## monoclinic Ni5Cu6 in C2/m
EAM (force field) results
lowest optical phonon at the zone centre (negative if imaginary): 121.0 cm⁻¹

## tetragonal MnPd3Al4 in P4/mmm
PBEsol results
lowest optical phonon at the zone centre (negative if imaginary): 81.57 cm⁻¹

## monoclinic Fe3Pt4Ni2 in C2/m
PBEsol results
lowest optical phonon at the zone centre (negative if imaginary): 83.79 cm⁻¹

## TaMo5 in P-3m1
EAM (force field) results
lowest optical phonon at the zone centre (negative if imaginary): 141.8 cm⁻¹

## hexagonal Ta4SnC2As in P-6m2
PBEsol results
lowest optical phonon at the zone centre (negative if imaginary): 70.67 cm⁻¹

## tetragonal Fe2NiGa in I4/mmm
PBEsol results
lowest optical phonon at the zone centre (negative if imaginary): 176.2 cm⁻¹

## Co3Cu4 in R3m
MACE-MPA-0 (machine-learned potential) results
lowest optical phonon at the zone centre (negative if imaginary): 51.72 cm⁻¹

## monoclinic La2PdNiCu in P2_1/m
PET-OMat-S (machine-learned potential) results
lowest optical phonon at the zone centre (negative if imaginary): 40.16 cm⁻¹

## monoclinic In6P5As in C2
SevenNet-l3i5 (machine-learned potential) results
lowest optical phonon at the zone centre (negative if imaginary): 73.01 cm⁻¹

## orthorhombic Ta2WMo2 in Fmm2
PET-MAD-S 1.6 (machine-learned potential) results
lowest optical phonon at the zone centre (negative if imaginary): 65.93 cm⁻¹

## tetragonal MgTi4Rh5 in P4/mmm
PBEsol results
lowest optical phonon at the zone centre (negative if imaginary): 61.90 cm⁻¹

## orthorhombic W3Ag in Immm
PBEsol results
lowest optical phonon at the zone centre (negative if imaginary): 86.51 cm⁻¹

## tetragonal V3Mo2Ru in P4/mmm
MACE-MPA-0 (machine-learned potential) results
lowest optical phonon at the zone centre (negative if imaginary): 103.8 cm⁻¹

## triclinic Y3CuO6 in P-1
PBEsol results
lowest optical phonon at the zone centre (negative if imaginary): 92.23 cm⁻¹

## tetragonal Co2NiAl5 in I4mm
PBEsol results
lowest optical phonon at the zone centre (negative if imaginary): 99.13 cm⁻¹

## monoclinic Ti5CrN6 in C2/m
PET-OMat-S (machine-learned potential) results
remark: not the ground state
lowest optical phonon at the zone centre (negative if imaginary): 90.79 cm⁻¹

## tetragonal Ba4SrZn5 in P4/mmm
PET-OMAD-S (machine-learned potential) results
lowest optical phonon at the zone centre (negative if imaginary): 30.42 cm⁻¹

## orthorhombic La3SnSb2 in Immm
PBEsol results
lowest optical phonon at the zone centre (negative if imaginary): 56.55 cm⁻¹

## tetragonal Cd3Hg2S4Se in I-4m2
PET-MAD-S 1.6+D3(BJ) (machine-learned potential) results
lowest optical phonon at the zone centre (negative if imaginary): 14.60 cm⁻¹

## monoclinic K2CdSnS4 in C2
MACE-MPA-0 (machine-learned potential) results
lowest optical phonon at the zone centre (negative if imaginary): 55.57 cm⁻¹

## monoclinic Ag4ZnIn2 in C2/m
MACE-MPA-0 (machine-learned potential) results
lowest optical phonon at the zone centre (negative if imaginary): 34.38 cm⁻¹

## Ti2NbGe2 in P4/mbm
PBEsol results
lowest optical phonon at the zone centre (negative if imaginary): 116.0 cm⁻¹

## rhombohedral Ti3VCN3 in R3m
PBEsol results
lowest optical phonon at the zone centre (negative if imaginary): 163.0 cm⁻¹

## orthorhombic Pd8InGa2 in Immm
PET-OMAD-S (machine-learned potential) results
lowest optical phonon at the zone centre (negative if imaginary): 78.61 cm⁻¹